Calculated properties

[r²SCAN] Ag3RhF6 (C2/m), (1 0 0) surface plane, terminated by F over Ag: outer atoms move out from slab middle (F) = -0.02 Å
[r²SCAN] Y2Mn2B2C (C2/m), (2 0 -1) surface plane, terminated by B over Mn: outer atoms move out from slab middle (B) = -0.28 Å
[r²SCAN] BaAgP3O9 (P212121), (0 1 1) surface plane, terminated by BaO over O: outer atoms move out from slab middle (O) = -0.07 Å, outer atoms move out from slab middle (Ba) = -0.23 Å
[r²SCAN] chromium tetraboride (Immm), (1 1 0) surface plane, terminated by 2 B over Cr: outer atoms move out from slab middle (B) = -0.11 Å
[r²SCAN] A15 Nb3Ga (Pm-3n), (1 0 0) surface plane, terminated by half a layer of Nb over Nb2Ga: outer atoms move out from slab middle (Nb) = -0.11 Å
[r²SCAN] LaPd2Si2 (I4/mmm), (1 0 3) surface plane, terminated by Pd over Si: outer atoms move out from slab middle (Pd) = -0.32 Å
[r²SCAN] rocksalt titanium carbide (Fm-3m), (1 1 0) surface plane, terminated by half a layer of TiC over TiC: outer atoms move out from slab middle (Ti) = -0.19 Å, outer atoms move out from slab middle (C) = -0.13 Å
[r²SCAN] CuMgO2 (Cmme), (2 0 1) surface plane, terminated by O over Cu2Mg2O2: outer atoms move out from slab middle (O) = -0.01 Å
[r²SCAN+rVV10] Y4N2Te3 (P21/c), (1 0 0) surface plane, terminated by Te over Te and Y: outer atoms move out from slab middle (Te) = -0.11 Å
[r²SCAN] post-perovskite MgGeO3 (Cmcm), (021) surface, ending in half a plane of Ge over O: outer atoms move out from slab middle (Ge) = -0.64 Å
[r²SCAN] rhombohedral zinc germanate, (11-20) surface plane, terminated by O over 2 O: outer atoms move out from slab middle (O) = -0.10 Å
[r²SCAN] Li4Ca2MgSi2N6 (C2/m), (2 0 -1) surface plane, terminated by Li2Si over 2 N: outer atoms move out from slab middle (Si) = -0.44 Å, outer atoms move out from slab middle (Li) = -0.07 Å